| Crystal | Case | Theory | Remark | Result |
|---|---|---|---|---|
| the gas-phase protolysis W(NH2)Cl4 + NH3 → W(NH2)2Cl3 + HCl | - | ωB97X-D3(BJ) | - | ΔS‡ (298 K, 1 bar, doublet path, vs. separated reactants) -153.8 J/(mol K); zero-point energy correction to the activation enthalpy from separated reactants (doublet pathway) -2.4 kJ mol⁻¹ |
| metathesis reaction TiH(CH₃)Cl₂ + SiH₄ → TiH₂(CH₃)Cl + SiH₃Cl in the gas phase | - | ωB97X-D3(BJ) | - | Δ‡S at 298 K and 1 bar (singlet PES, referenced to separated reactants) -148.2 J/(mol K); ZPE contribution to ΔH‡ relative to the separated reactants on the singlet surface 5.2 kJ mol⁻¹ |
| gas-phase oxidative addition Ru(C2H5)Cp(CO) + HBr → RuH(C2H5)CpBr(CO) | - | ωB97X-D3(BJ) | - | Δ‡S at 298 K and 1 bar (singlet PES, referenced to separated reactants) -129.8 J/(mol K); ZPE contribution to ΔH‡ relative to the separated reactants on the singlet surface 4.4 kJ mol⁻¹ |
| metathesis reaction PtCl₂(CO)₂ + Ga(CH₃)₃ → Pt(CH₃)Cl(CO)₂ + Ga(CH₃)₂Cl in the gas phase | - | ωB97X-D3(BJ) | - | Δ‡S at 298 K and 1 bar (singlet PES, referenced to separated reactants) -187.3 J/(mol K); ZPE contribution to ΔH‡ relative to the separated reactants on the singlet surface 5.6 kJ mol⁻¹ |
| reaction of Hf(CH₃O)₃(OH) with H₂O to form Hf(CH₃O)₂(OH)₂ and CH₃OH in the gas phase | - | ωB97X-D3(BJ) | - | Δ‡S at 298 K and 1 bar (singlet PES, referenced to separated reactants) -160.0 J/(mol K); ZPE contribution to ΔH‡ relative to the separated reactants on the singlet surface 2.5 kJ mol⁻¹ |
| the gas-phase protolysis TiHCpCl2 + H2 → TiH2CpCl + HCl | - | ωB97X-D3(BJ) | - | Δ‡S at 298 K and 1 bar (singlet PES, referenced to separated reactants) -103.2 J/(mol K); ZPE contribution to ΔH‡ relative to the separated reactants on the singlet surface 7.0 kJ mol⁻¹ |
| Br + Ga(C₂H₅)₃ → HBr + Ga(C₂H₄)(C₂H₅)₂ (abstraction, gas phase) | - | ωB97X-D3(BJ) | - | ΔS‡ (298 K, 1 bar, doublet path, vs. separated reactants) -122.7 J/(mol K); zero-point energy correction to the activation enthalpy from separated reactants (doublet pathway) -12.9 kJ mol⁻¹ |
| reaction of TaHI₄ with H₂ to form TaH₂I₃ and HI in the gas phase | - | ωB97X-D3(BJ) | - | Δ‡S at 298 K and 1 bar (singlet PES, referenced to separated reactants) -104.1 J/(mol K); ZPE contribution to ΔH‡ relative to the separated reactants on the singlet surface 6.0 kJ mol⁻¹ |
| gas-phase abstraction Ru(cod)(CO)3 + OH → Ru(cyclo[CH2CH2CHCHCH2CHCHCH])(CO)3 + H2O | cod: 1,5-cyclooctadiene | ωB97X-D3(BJ) | - | ΔS‡ (298 K, 1 bar, doublet path, vs. separated reactants) -141.2 J/(mol K); zero-point energy correction to the activation enthalpy from separated reactants (doublet pathway) -7.3 kJ mol⁻¹ |
| the gas-phase oxidative addition W(CO)5 + H2S → WH(SH)(CO)5 | - | ωB97X-D3(BJ) | - | Δ‡S at 298 K and 1 bar (singlet PES, referenced to separated reactants) -137.3 J/(mol K); ZPE contribution to ΔH‡ relative to the separated reactants on the singlet surface -0.5 kJ mol⁻¹ |
| abstraction reaction Nb(CH₃O)₅ + NH₂ → Nb(CH₃O)₄(HCHO) + NH₃ in the gas phase | - | ωB97X-D3(BJ) | - | ΔS‡ (298 K, 1 bar, doublet path, vs. separated reactants) -167.5 J/(mol K); zero-point energy correction to the activation enthalpy from separated reactants (doublet pathway) 3.8 kJ mol⁻¹ |
| reaction of GeCl₃I with HI to form GeCl₂I₂ and HCl in the gas phase | - | ωB97X-D3(BJ) | - | Δ‡S at 298 K and 1 bar (singlet PES, referenced to separated reactants) -140.1 J/(mol K); ZPE contribution to ΔH‡ relative to the separated reactants on the singlet surface -1.7 kJ mol⁻¹ |
| the gas-phase protolysis Rh(CH2CHCH2)(CO)2 + CH3SH → Rh(CH3S)(CO)2 + CH3CHCH2 | - | ωB97X-D3(BJ) | - | Δ‡S at 298 K and 1 bar (singlet PES, referenced to separated reactants) -170.9 J/(mol K); ZPE contribution to ΔH‡ relative to the separated reactants on the singlet surface -2.7 kJ mol⁻¹ |
| the gas-phase protolysis GeCl4 + CH3CH(CH3)OH → GeCl3OCH(CH3)2 + HCl | - | ωB97X-D3(BJ) | - | Δ‡S at 298 K and 1 bar (singlet PES, referenced to separated reactants) -173.0 J/(mol K); ZPE contribution to ΔH‡ relative to the separated reactants on the singlet surface -5.2 kJ mol⁻¹ |
| gas-phase protolysis Pt(CH3)2(cod) + (CH3)3CNH2 → Pt((CH3)3CNH)(CH3)(cod) + CH4 | cod: 1,5-cyclooctadiene | ωB97X-D3(BJ) | - | Δ‡S at 298 K and 1 bar (singlet PES, referenced to separated reactants) -194.5 J/(mol K); ZPE contribution to ΔH‡ relative to the separated reactants on the singlet surface -7.8 kJ mol⁻¹ |
| the gas-phase ligand exchange Al(CH3)2Cl + SiH(CH3)3 → AlH(CH3)2 + SiCl(CH3)3 | - | ωB97X-D3(BJ) | - | Δ‡S at 298 K and 1 bar (singlet PES, referenced to separated reactants) -183.2 J/(mol K); ZPE contribution to ΔH‡ relative to the separated reactants on the singlet surface 4.7 kJ mol⁻¹ |
| gas-phase reaction Hf(MeCp)2(CH3)2 + Si(NH2)4 → Hf(MeCp)(CH3)2(NH2) + Si(NH2)3(cyclo[C(CH3)CHCHCHCH]) | second reactant: a molecular model of an amino group; surface modeled: silicon nitride | ωB97X-D3(BJ) | another of the model's groups binds in the highest saddle, which may lie too low | Δ‡S at 298 K and 1 bar (singlet PES, referenced to separated reactants) -193.6 J/(mol K); ZPE contribution to ΔH‡ relative to the separated reactants on the singlet surface 6.5 kJ mol⁻¹ |
| the gas-phase protolysis GaH2(CH3) + H2 → GaH3 + CH4 | - | ωB97X-D3(BJ) | - | Δ‡S at 298 K and 1 bar (singlet PES, referenced to separated reactants) -120.2 J/(mol K); ZPE contribution to ΔH‡ relative to the separated reactants on the singlet surface 13.1 kJ mol⁻¹ |